CdZnS2 (P3m1), -1% uniaxial strain along [0001] | PBEsol | cell parameter a 3.950 Å | unit cell dimension c 6.466 Å | calculated density 4.597 g/cm^3 | mean NN distance 2.369 Å | shortest center-to-vertex distance in the Cd coordination polyhedron 2.481 Å | longest Cd–neighbour distance in the first coordination sphere 2.506 Å